Simulation summary

[HSE06+D3(BJ)] Au2Br3Cl (Pm), at 2 GPa: mean atomic volume = 24.8 A^3/atom